{"formula": "PdSiGe2P2", "sg": "No. 1", "xc": "DFT (PBEsol)", "calculated band gap [eV]": 0.00}
{"formula": "Ti5Au2Al", "sg": "No. 139", "xc": "hybrid DFT (HSE06)", "calculated band gap [eV]": 0.00}
{"formula": "Y3RuAl3Sn2(10-10) surface", "sg": "No. 189", "case": "18.6 Å thin film", "xc": "DFT (r2SCAN)", "calculated band gap [eV]": 0.00}
{"formula": "Co3Al4(0001) surface", "sg": "No. 166", "case": "19.2 Å thin film", "xc": "DFT (LDA)", "calculated band gap [eV]": 0.00}
{"formula": "Pd2Cu3Ga8(010) surface", "sg": "No. 65", "case": "18.4 Å thin film", "xc": "r2SCAN+SOC", "calculated band gap [eV]": 0.00}
{"formula": "HfTaC2(100) surface", "sg": "No. 129", "case": "6.4 Å thin film", "xc": "hybrid DFT (HSE06)", "calculated band gap [eV]": 0.00}
{"formula": "Hf2Au3(100) surface", "sg": "No. 129", "case": "8.8 Å thin film", "xc": "hybrid DFT (HSE06)", "calculated band gap [eV]": 0.00}
{"formula": "Ti4AgAl5", "sg": "P4/mmm", "case": "(110) surface, 8.0 Å film", "xc": "DFT (r2SCAN)", "calculated band gap [eV]": 0.00}
{"formula": "CsKUBr6", "sg": "No. 216", "xc": "PBEsol+U+SOC", "calculated band gap [eV]": 2.54}
{"formula": "BaSrBiF2", "sg": "I4mm", "case": "(100) surface, 4.1 Å film", "xc": "hybrid DFT (HSE06)", "calculated band gap [eV]": 0.00}
{"formula": "TaNbWRu", "sg": "F-43m", "case": "(110) surface, 4.5 Å film", "xc": "hybrid DFT (HSE06)", "calculated band gap [eV]": 0.00}
{"formula": "InP (indium(III) phosphide)", "case": "(110) surface plane, 10.4 Å thin film", "xc": "DFT (r2SCAN)", "calculated band gap [eV]": 1.39, "measured": "bulk InP (cubic (-43m), F-43m): band gap = 1.35 eV"}
{"formula": "LaPt3Al2(110) surface", "sg": "No. 63", "case": "6.3 Å thin film", "xc": "hybrid DFT (HSE06)", "calculated band gap [eV]": 0.00}
{"formula": "Zr2NbAg", "sg": "P4/mmm", "xc": "r2SCAN+D3(BJ)", "calculated band gap [eV]": 0.00}
{"formula": "ScZrZn2", "sg": "P4/mmm", "case": "(110) surface, 9.2 Å film", "xc": "DFT (PBEsol)", "calculated band gap [eV]": 0.00}
{"formula": "AuZn2Ga", "case": "(110) film, about 7 Å thick", "xc": "rMS-RPBEl", "calculated band gap [eV]": 0.00}